DFT results

O substituting for C close to the interface of SiO2 with the polar 4H-SiC surfaces, depth 4.2 Å in the 4H-SiC, SiO2 on Si-face (0001), interface 1; HISS (remark: one site in one model; the same calculation in HSE06 missed its lab check); trap energy ET − EV for the +2/+1 transition, with EV of 4H-SiC: 2.08 eV; trap energy ET − EV for the +1/0 transition, with EV of 4H-SiC: 2.72 eV